H-covered Si(001)-2×1, strained by +3.0% in its plane, reaction GeH4(g) + H* → GeH3* + H2(g) (exchange with a surface group; the two bonds swap partners) at a surface Si atom, 2.51 nm² cell; HSE06-D3(BJ)//r2SCAN+rVV10 with a ωB97M-V cluster correction (remark: not checked against measurements; a lower path may exist); barrier height referenced to the adsorbed state: 2.86 eV; ETS − E(separated reactants): 2.57 eV; reverse barrier from the adsorbed products: 2.83 eV; overall energy barrier including desorption (largest rise from any state to a later one): 2.86 eV
α-cristobalite SiO2(101) with 4.9 single silanols per nm², reaction O-WF5* + Si2H6 → O-WHF4* + SiH2(SiH3)F (ligand swap with a co-reactant; following O-H* + WF6 → O-WF5* + HF; the grafted W is bonded to one O of the surface), 1.63 nm² cell; HSE06-D3(BJ)//r2SCAN+rVV10 (remark: not checked against measurements); barrier height referenced to the adsorbed state: 1.09 eV; ETS − E(separated reactants): 0.65 eV; reverse barrier from the adsorbed products: 0.71 eV; overall energy barrier including desorption (largest rise from any state to a later one): 1.09 eV